DFT results

| crystal | case | method | remark | ΔE vs. polar Pca21 film [meV per formula unit] |
|---|---|---|---|---|
| P21/c monoclinic phase of Hf0.5Zr0.5O2 with Ga dopants at 6.25% of cation sites and charge-neutralizing O vacancies at 1.56% of sites | film constrained in plane to the (001) net of the polar phase, biaxially strained by +1%, own lowest-energy orientation, alloy modeled by one Hf15Zr15Ga2O63 SQS | LDA | not checked against measurements | -35.6 |
| antipolar orthorhombic (Pbca) HfO2 | clamped to the polar phase's (011) plane at -3% biaxial strain, in its own lowest orientation | LDA | not checked against measurements | -21.0 |
| Gd-doped polar orthorhombic ZrO2 (Pca2₁) with Gd on 6.25% of cation sites and charge-compensating vacancies on 1.56% of O sites | film constrained in plane to the (001) net of the polar phase, biaxially strained by -3%, own lowest-energy orientation, alloy modeled by one Zr30Gd2O63 SQS | r²SCAN | not checked against measurements | -56.5 |
| antipolar orthorhombic Pbca Hf0.5Zr0.5O2 with a calcium cation fraction of 3.12% and a compensating oxygen-vacancy concentration of 1.56% of O sites | film constrained in plane to the (001) net of the polar phase, biaxially strained by -1%, own lowest-energy orientation, alloy modeled by one Zr16Hf15CaO63 SQS | r²SCAN+rVV10 | not checked against measurements | -19.6 |
| antipolar orthorhombic Pbca Hf0.5Zr0.5O2 with a lanthanum cation fraction of 6.25% and a compensating oxygen-vacancy concentration of 1.56% of O sites | film constrained in plane to the (111) net of the polar phase, biaxially strained by +1%, own lowest-energy orientation, alloy modeled by one Hf15Zr15La2O63 SQS | r²SCAN | not checked against measurements | -6.5 |
| gadolinium-doped tetragonal Hf0.5Zr0.5O2 (space group P42/nmc) with Gd on 6.25% of its cation sites and compensating vacancies on 1.56% of its O sites | film constrained in plane to the (111) net of the polar phase, biaxially strained by -3%, own lowest-energy orientation, alloy modeled by one Hf15Zr15Gd2O63 SQS | PBEsol | the same calculation in r2SCAN+rVV10 missed its lab check; the tetragonal cell is distorted, and is tetragonal only on average | -40.3 |
| tetragonal (P42/nmc) HfO2 with Ba on 3.12% of the cation sites and compensating vacancies on 1.56% of the O sites | clamped to the polar phase's (001) plane at -2% biaxial strain, in its own lowest orientation, one quasi-random Hf31BaO63 cell | PBEsol | the same calculation in r2SCAN+rVV10 missed its lab check; the tetragonal cell is distorted, and is tetragonal only on average | 50.4 |
| noncentrosymmetric orthorhombic Pca2₁ polymorph of Hf0.5Zr0.5O2 | film constrained in plane to the (111) net of the polar phase, biaxially strained by +1%, own lowest-energy orientation, alloy modeled by one Hf16Zr16O64 SQS | PBEsol | not checked against measurements | 0.0 |